When Cs$_2$H$_9$Re (P$\bar{6}$2m, #189) is calculated with DFT-r2SCAN, the electron effective mass m* is 1.40 mₑ. When LaMgFe2O6 (P1) is calculated with DFT-r2SCAN, the Weiss temperature θ$_W$ is -317 K. When Hg$_2$Li$_3$Tl (P4/mmm, #123) is calculated with DFT-r2SCAN, the reflectivity (450 nm) is 80 %, the reflectivity (550 nm) is 73 %, the reflectivity (633 nm) is 80 % and the reflectivity (650 nm) is 81 %. We ran DFT-r2SCAN on Sc3CoSb2 (Pnma) and found that its volume is 21.3 Å³ per atom. We ran DFT-HSE06 on Zn3SbI3 (Pm) and found that its calculated bandgap is 1.90 eV. We ran DFT-r2SCAN on MoPdPt6 (P4/mmm) (remark: metallic, and in good metals electrons carry most of the heat) and found that its bulk-to-shear modulus ratio is 2.84, its speed of longitudinal sound waves is 4.55 km s⁻¹, its S-wave velocity V$_S$ is 2.23 km s⁻¹, its Debye velocity is 2.50 km s⁻¹, its Debye temperature T$_D$ is 301 K and its lower limit of lattice thermal conductivity is 0.82 W/m·K. When Fe$_4$GaNb (F$\bar{4}$3m, #216) is calculated with DFT-r2SCAN, the compression modulus is 159 GPa. When Cl$_6$CrCsCu (C2, #5) is calculated with DFT-HSE06, the calculated min. direct gap is 2.90 eV.